DFT results

When the etch step F2(g) → F (on a further Si and a further Si) + F (on the site's own Si), with the surface's Si-Si parted (the first reaction of F2 near the Si-Si back bond of (*Si)2SiF2; once the site has reacted with 1 HF) on Si(100)-(2×1), with one H on each dimer atom (1.18 nm² cell) is calculated with rev-vdW-DF2//r2SCAN+rVV10 (remark: not checked against measurements), the reaction energy relative to the separated reactants is -5.62 eV.

When an isolated pair of neutral Ar and Rb atoms (lowest electronic state found, relative to the separate atoms) is calculated with scalar-relativistic ωB97M-V (remark: not checked against measurements), the interaction potential at an internuclear distance of 1.1 Å is 97.64 eV, the interaction potential at an internuclear distance of 1.2 Å is 69.51 eV, the interaction potential at an internuclear distance of 1.3 Å is 50.55 eV, the interaction potential at an internuclear distance of 1.4 Å is 37.45 eV, the interaction potential at an internuclear distance of 1.5 Å is 27.67 eV and the interaction potential at an internuclear distance of 1.6 Å is 20.35 eV.

When titanium [P63/mmc, No. 194] (stretched along [0001], otherwise unconstrained) is calculated with r²SCAN (remark: in r2SCAN the structure is unstable, or nearly so, even before it's strained), the spacing of the Ti-Ti neighbours stretched most by the load at 42.5% strain in tension is 3.655 Å, the spacing of the Ti-Ti neighbours stretched most by the load at 45% strain in tension is 3.706 Å, the spacing of the Ti-Ti neighbours stretched most by the load at 47.5% strain in tension is 3.758 Å and the spacing of the Ti-Ti neighbours stretched most by the load at 50% strain in tension is 3.811 Å.

We ran PBEsol + transition-state theory with r2SCAN vibrations on CaSi [Cmcm] (0.2 at.% excess Si) (remark: the same calculation in r2SCAN missed its lab check on diffusion in compounds; a lower path may exist) and found that its diffusion activation energy Q in the c direction at 300 °C for net transport of entire formula units (not tracer diffusion) is 1.30 eV, its log10[Df.u. (cm² s⁻¹)] for net mass transport, not tracer diffusion, at 100 °C, ∥ c is -23.0, its log10[Df.u. (cm² s⁻¹)] for net mass transport, not tracer diffusion, at 300 °C, ∥ c is -16.0 and its log10[Df.u. (cm² s⁻¹)] for net mass transport, not tracer diffusion, at 400 °C, ∥ c is -14.3.

When an ordered monolayer of the thiol C6H5F9S (R-SH → RS* + ½ H2, R = 1H,1H,2H,2H-perfluorohexyl) on bare Mo(110) (2.86 molecules per nm², 1 per cell) is calculated with r2SCAN+rVV10 on rev-vdW-DF2 geometries (remark: this kind of calculation missed its lab check; such changes were mostly too negative), the change in work function after coating (Δφ) is -0.23 eV.

We ran PBEsol on rescaled RPBE geometries on the O–vacancy complex in nickel [Fm-3m, No. 225] (FM, O coordinated by 4 Ni, including the vacancy formation energy, relative to O2 gas) (remark: not checked against measurements) and found that its heat of solution without zero-point correction is 0.77 eV and its ZPE-corrected solution energy (ZPE from RPBE) is 0.78 eV.

When HfMoGe [Pnma, No. 62] (relaxed using the r2SCAN functional, b the shortest axis and c the longest) is calculated with r2SCAN + spin-orbit coupling, the ballistic conductance per unit area across the (111) plane is 0.286 ×10¹⁵ S/m².

When interstitial H in Ni2Al3 [P-3m1, No. 164] (most favorable position, H surrounded by 1 Ni and 1 Al atoms, with respect to H in gaseous H2) is calculated with PBEsol on rescaled r2SCAN geometries (remark: not checked against measurements), the heat of solution without zero-point correction is 0.21 eV and the energy of dissolution (r2SCAN ZPVE included) is 0.28 eV.

When a Cl atom (bonded to Si; accepting an H bond from N; one of 2 alike) of intact adsorbed SiCl4 on a-Si3N4 surface at coverages of 4.3 nm⁻² for NH2 and 4.3 nm⁻² for NH (surface coverage 0.86 nm⁻²) is calculated with HSE06 ΔSCF on r2SCAN+rVV10 geometries (remark: not checked against measurements; one small patch, and a learned potential made the glass; the surface is metastable, as it has a lower form; a bond of the surface opens), the Cl 2p3/2 XPS chemical shift referenced to the Cl atom bonded to Si in the free SiCl4 molecule is -3.45 eV.

We ran a collision-limit estimate on PBE0-D3(BJ) on the gas-phase reaction HfF → Hf + F (remark: not checked against measurements; spin-orbit coupling is treated only roughly) and found that its upper-bound log10 k(p→∞) at 200 °C, with k in s⁻¹ is -55.0, its upper-bound log10 k(p→∞) at 300 °C, with k in s⁻¹ is -42.7 and its upper-bound log10 k(p→∞) at 400 °C, with k in s⁻¹ is -34.1.

We ran r2SCAN + a Boltzmann size-effect model on D023 Al3Zr [I4/mmm] ((110) top surface, current along [1-10], single crystal with fully diffuse surfaces, D023 structure) (remark: not checked against measurements; its bulk resistivity comes from a calculation that missed its lab check) and found that its resistivity of a 5 nm wide square wire at 295 K is 28.9 micro-ohm cm, its resistivity of a 10 nm wide square wire at 295 K is 19.8 micro-ohm cm and its resistivity of a 20 nm wide square wire at 295 K is 14.5 micro-ohm cm.

When the Cr–Lu pair (neutral atoms, isolated) (lowest potential curve found, separated-atom asymptote set to zero) is calculated with scalar-relativistic CCSD(T) (remark: not checked against measurements), the interaction potential at an internuclear distance of 0.35 Å is 6281.7 eV, the interaction potential at an internuclear distance of 0.4 Å is 4255.3 eV, the interaction potential at an internuclear distance of 0.45 Å is 2944.1 eV, the interaction potential at an internuclear distance of 0.5 Å is 2091.0 eV, the interaction potential at an internuclear distance of 0.6 Å is 1124.4 eV and the interaction potential at an internuclear distance of 0.7 Å is 628.4 eV.

When the initial uptake of bis(ethylcyclopentadienyl)ruthenium after the inhibitor bis(dimethylamino)dimethylsilane (100 Pa; a full layer wherever it stays) on TiN(111), with a full layer of O in the places of the next N, and H on one O in three versus methylated amorphous SiO2 (a model of SiOCH), with 2.8 Si-CH3 and 1.4 OH per nm² (under 10 Pa of precursor) is calculated with transition-state theory on r2SCAN+rVV10 (no better than guessing on published processes) (remark: this method missed its lab check on sticking probabilities; first steps on ideal surfaces, not a film's selectivity; one patch of a glass that a learned potential made; the slab may have a lower form; this approach missed its lab check on selectivity; uptake on SiOCH may be too high; uptake on oxidised TiN is rough), the log10 of the uptake rate on oxidised TiN over that on SiOCH at 250 °C is 8.3 and the log10 of the uptake rate on oxidised TiN over that on SiOCH at 350 °C is 6.4.

When trimethyl(pyrrolidino)silane adsorbed on bare monoclinic WO3(001) (coverage 0.92 per nm², reacted: its Si on 1 O, rearranged, and in the adsorbate 1 Si-C bond opened and 1 C-N bond formed) is calculated with r2SCAN+rVV10 (remark: not checked against measurements; electrons probably enter the slab's conduction band, so it's sensitive to the cell and method; other products may be lower), the energy of reactive adsorption from the gas phase, negative for exothermic adsorption is -2.42 eV.

When RhCl(PF3)2* + B* → Rh(PF3)2* + BCl* on Rh(111) is calculated with optB88-vdW//rev-vdW-DF2 (remark: the same calculation in rev-vdW-DF2 missed its lab check), the Ea relative to separately adsorbed reactants is 0.38 eV.

We ran r²SCAN on a free-standing 0.43 nm diameter [100] nanowire of NiSi2 [Fm-3m] (6 atoms per repeat, as Ni2Si4) (remark: partly reconstructed from the ideal cut) and found that its smeared DOS at EF (Fermi level inside the gap) is 0.0529 states/(eV atom).

We ran HSE06 ΔSCF on r2SCAN+rVV10 geometries on a surface Zr atom (bonded to 6 O; 1.4 Å below the adsorbate-free surface's top heavy atom) beside the adsorbed product of the step OH* + MeSO3H → O3SMe* + H2O on hydroxylated monoclinic ZrO2(-111), with 4.5 bridging OH per nm² (coverage 0.75 per nm²) (remark: its lab check passed, but had no case like this; the product may have lower forms; less sure for a transition metal in a compound) and found that its Zr 3d5/2 BE shift from the substrate signal is 0.42 eV.

We ran r2SCAN+rVV10 on the P21/c monoclinic phase of ZrO2 with Ti dopants occupying 6.25% of cation sites (Zr30Ti2O64 SQS supercell, one configuration, matched to the polar phase's (001) plane at -3% biaxial strain, own lowest-energy orientation) and found that its theoretical density is 6.003 g/cm^3 and its effective phonon frequency of the polar modes is 367 1/cm.

We ran scalar-relativistic MP2 on an isolated pair of neutral Cr and Pb atoms (lowest electronic state found, relative to the separate atoms) (remark: not checked against measurements; lacks spin-orbit coupling, which matters here) and found that its interaction potential at an internuclear distance of 1.6 Å is 16.54 eV, its interaction potential at an internuclear distance of 1.8 Å is 6.736 eV, its interaction potential at an internuclear distance of 2 Å is 2.375 eV, its interaction potential at an internuclear distance of 2.2 Å is 0.296 eV and its interaction potential at an internuclear distance of 2.4 Å is -0.629 eV.

We ran rev-vdW-DF2 on the reaction Ti(CH3)2Cp2* → Ti(cyclo[CCHCHCHCH])(CH3)2(Cp)* + H* on Si-terminated C49-TiSi2(021) (axes a < c < b) (remark: this method puts whole depositions too far uphill) and found that its reaction energy E_rxn, non-interacting separate adsorbates is -0.12 eV.

We ran HSE06-D3//r2SCAN+rVV10 on C2H2 adsorbed on α-cristobalite SiO2(101) with 4.9 single silanols per nm² (coverage 0.61 per nm², reacted: C2H3O (with OH from the surface, on Si)) (remark: the same calculation in r2SCAN+rVV10 missed its lab check; other products may be lower) and found that its energy of reactive adsorption from the gas phase, negative for exothermic adsorption is -0.92 eV.

We ran PBEsol on interstitial Mg diffusion in cubic yttrium(III) oxide (path: the lowest for long-range travel, charge +2) (remark: a rival form or path lies close; not checked against measurements) and found that its volume of migration, defined as +∂Em/∂p is -0.1 Å³, its rate of change of the diffusion barrier with equibiaxial tensile strain in the (001) plane, lowest value over orientations is -29 meV/%, its strain derivative of the migration barrier for biaxial strain in the (001) plane (tensile positive), maximum over orientations is 28 meV/%, its minimum strain derivative of the migration barrier over orientations, uniaxial stress along [110] (tensile strain positive) is -55 meV/% and its max. dE_m/dε over orientations (uniaxial stress ∥ [110], tensile ε > 0) is 65 meV/%.

When a Ti atom occupying a Hf lattice site in polar orthorhombic hafnium dioxide [Pca21, No. 29] (spin magnetic moments of 1 and 2 μB in charge states -1 and -2, respectively) is calculated with r²SCAN (remark: this method missed its lab check), the double acceptor level (-1/-2) above Ev is 4.36 eV and the double acceptor level (-1/-2) below Ec is 0.57 eV.

When the gas-phase reaction Zr(NHMe)(OMe)3 → Zr(OMe)3 + NHMe is calculated with ωB97M(2)//PBE0-D3(BJ) (remark: not checked against measurements), the bond dissociation enthalpy at 298 K is 374.5 kJ/mol.